| Crystal | Space group | System | Theory | Volume [Å3/atom] |
|---|---|---|---|---|
| LiLaZn₄Ge₄ | #99 | +3% uniaxial strain along [110] | PET-OMAD-S (machine-learned potential) | 18.9 |
| W2MoReS8 | P-6m2 | -1% biaxial strain in the (0001) plane | PBE+D3(BJ) | 17.0 |